Simulation summary

| crystal | space group | system | functional | mean distance to the nearest neighbour [Å] | distance between the film's outermost nuclei [Å] | shortest distance between two atoms [Å] |
|---|---|---|---|---|---|---|
| FeNb2Ta3(010) surface | Cmmm | 13.5 Å slab | r²SCAN | 2.720 | 11.32 | 2.648 |